DFT results

(010) TlK2Br3 surface (space group Immm), 13.1 Å thin film / r2SCAN meta-GGA / E_vac − E_CBM 1.4 eV
(110) CoCaNaH6 surface (space group F-43m), 4.9 Å thin film / HSEsol / E_vac − E_CBM 1.6 eV
(001) RhAsTe surface (space group P213), 15.4 Å thin film / DFT-LDA / E_vac − E_CBM 5.0 eV
Sn4GeTe5 (space group I4), (110) surface, 13.9 Å film / r2SCAN meta-GGA / E_vac − E_CBM 3.6 eV
(010) Au2Rb2SeTe surface (space group Amm2), 3.5 Å thin film / SG4 (remark: doubtful: the cells may differ in a second way, such as a distortion that only some of them made, so their differences needn't come from the stated change) / E_vac − E_CBM 2.4 eV
(010) ZnCdSSe surface (space group Pm), 18.1 Å thin film / MS-PBEl / E_vac − E_CBM 3.9 eV
(100) AlIn3ScN5 surface (space group Imm2), 3.4 Å thin film / DFT (PBEsol) / E_vac − E_CBM 3.6 eV
(100) BaSrCdPBi surface (space group Cmc21), 9.2 Å thin film / HSE06 hybrid DFT / E_vac − E_CBM 2.8 eV